Calculated properties

According to r2SCAN ΔSCF on HSE06 geometries, a Ga atom (bonded to 2 O at 1.90 to 2.04 Å and 2 N at 1.92 to 1.93 Å; bonded to the added O; 0.8 Å into the GaN from the interface at the Ga face (0001) of GaN) at an N vacancy with added O (charge +1; 1.5 Å into the GaN from the interface at the Ga face (0001) of GaN) in a stack of Al2O3 on GaN(0001) (remark: atoms' shifts narrowly missed their lab check; one small model of the interface; the glass has partly ordered) has a core-level Ga 2p binding-energy shift (relative to the mean line inside the GaN without the defect) of 1.32 eV.
According to optB86b-vdW, an antiparallel bilayer of Bi2Se3 in AbCaB BaCbA stacking (stacking listed bottom to top, anions in uppercase) (remark: not checked against measurements; sensitive to the choice of valence shells) has an energy relative to AbCaB CbAcB stacking of 126.23 meV per unit cell and an interlayer spacing between the facing atomic planes of 3.625 Å.